Calculated properties

compound	system	functional	remark	dissociation energy at 0 K [eV]
the gas-phase dissociation NHSiMe3⁺ (rearranged) → SiMe3 + NH⁺	parent molecule: trimethylsilylaminyl radical	ωB97M-V//ωB97X-D3(BJ)	not checked against measurements; a ground state's spin is unsure	11.86
gas-phase dissociation BBr3(thf)⁻ (in loosely held pieces) → BBr2(thf) + Br⁻	thf: tetrahydrofuran	ωB97M-V//ωB97X-D3(BJ)	not checked against measurements	1.22
gas-phase dissociation SnH2(tBu)⁺ → SnH(tBu)⁺ + H	-	ωB97M-V//ωB97X-D3(BJ)	not checked against measurements	2.62
gas-phase reaction Nb(SiH3)Cl4⁻ → Nb(SiH3)Cl3⁻ + Cl	-	ωB97M-V//ωB97X-D3(BJ)	not checked against measurements	3.52
the gas-phase dissociation Co(allyl)(CO)2⁺ → Co(allyl)(CO)⁺ + CO	-	ωB97M-V//ωB97X-D3(BJ)	not checked against measurements; far from the other functionals; the double hybrid and the other functionals disagree; spin-contaminated	1.52
gas-phase reaction RuBr2(CO)3⁻ → RuBr(CO)3⁻ + Br	-	ωB97M-V//ωB97X-D3(BJ)	not checked against measurements	2.57
gas-phase dissociation FeCpCl⁻ → FeCl + Cp⁻	-	ωB97M-V//ωB97X-D3(BJ)	not checked against measurements; a ground state's spin is unsure	3.40
gas-phase reaction CHBrI2⁻ → CHI2⁻ + Br	-	ωB97M-V//ωB97X-D3(BJ)	not checked against measurements	1.97
gas-phase dissociation Rh(hfac)(C2H4)⁺ → Rh(C2H4)⁺ + hfac	hfac: hexafluoroacetylacetonato	ωB97M-V//ωB97X-D3(BJ)	not checked against measurements	2.82
gas-phase dissociation MoCp2Br2⁺ → MoCp2Br⁺ + Br	-	ωB97M-V//ωB97X-D3(BJ)	not checked against measurements; a ground state's spin is unsure	1.87
gas-phase dissociation Ir(allyl)2⁺ → Ir(allyl)⁺ + allyl	-	ωB97M-V//ωB97X-D3(BJ)	not checked against measurements	3.83
the gas-phase dissociation TeH(NCO)⁺ → TeH + NCO⁺	-	ωB97M-V//ωB97X-D3(BJ)	not checked against measurements	5.29
the gas-phase dissociation ZrCpF3⁺ → ZrF3⁺ + Cp	-	ωB97M-V//ωB97X-D3(BJ)	not checked against measurements	2.84
the gas-phase dissociation allyl⁺ → C2H3 + CH2⁺	parent molecule: allyl radical	ωB97M-V//ωB97X-D3(BJ)	not checked against measurements	7.61
the gas-phase dissociation PN⁻ → P⁻ + N	parent molecule: phosphorus mononitride	ωB97M-V//ωB97X-D3(BJ)	not checked against measurements	5.63
gas-phase dissociation [(InH3)2]⁺ (in loosely held pieces) → InH3⁺ (as loosely held pieces) + InH3	-	ωB97M-V//ωB97X-D3(BJ)	not checked against measurements	2.63
gas-phase dissociation HfCl4(py)⁺ → HfCl3(py) + Cl⁺	py: pyridine	ωB97M-V//ωB97X-D3(BJ)	not checked against measurements	8.24
gas-phase dissociation AsCl2(OtBu)⁺ → AsCl(OtBu) + Cl⁺	-	ωB97M-V//ωB97X-D3(BJ)	not checked against measurements; the ion is at best metastable	6.76
reaction WCl2Br2⁺(g) → WClBr2(g) + Cl⁺(g)	-	ωB97M-V//ωB97X-D3(BJ)	not checked against measurements	8.71
gas-phase dissociation EtPO3H2⁺ → CH3CH2P(O)OH + OH⁺	parent molecule: ethylphosphonic acid	ωB97M-V//ωB97X-D3(BJ)	not checked against measurements	8.08
the gas-phase dissociation SnHMe2⁻ → SnMe2 + H⁻	-	ωB97M-V//ωB97X-D3(BJ)	not checked against measurements	2.79
gas-phase reaction VOCl⁻ → VCl + O⁻	-	ωB97M-V//ωB97X-D3(BJ)	not checked against measurements; unsure, as CCSD(T) disagrees	6.53
the gas-phase dissociation ZrCpH2⁺ → ZrH2⁺ + Cp	-	ωB97M-V//ωB97X-D3(BJ)	not checked against measurements	5.28
gas-phase dissociation BMe2Cl⁻ → BMeCl⁻ + CH3	-	ωB97M-V//ωB97X-D3(BJ)	not checked against measurements; the ion is at best metastable	3.39